Simulation summary

compound & symmetry & method & result \\
\hline
GdLuCu2O2Te2 & P4mm & r2SCAN & mean Gd Bader volume 15.8 Å^3; mean Lu Bader volume 13.6 Å^3; mean Cu Bader volume 14.0 Å^3; mean O Bader volume 12.8 Å^3; mean Te Bader volume 32.4 Å^3 \\
LaZnFe2O6 (lanthanum zinc iron oxide) & Pm, #6 & r²SCAN+U & electron effective mass at 2° from [101] 0.28 m_0; electron effective mass along [10−1] 1.1 m_0; me*[010] 1.2 m_0 \\
Ba2ZrTiO6 (barium zirconium titanium oxide) & Fm-3m, #225 & r2SCAN & number of electrons in occupied 2p states per O atom 5.1; occupied O 2p band center relative to the valence band maximum -1.84 eV \\
NbKI3Cl3 & R3m, #160 & r²SCAN+rVV10 shifted to the HSE06 gap & theoretical excess of the optical onset over the energy gap 0.01 eV; direct absorption edge (α = 10 μm⁻¹) 1.51 eV; photovoltaic efficiency limit of a 0.5 μm film from direct optical transitions 32.4 % \\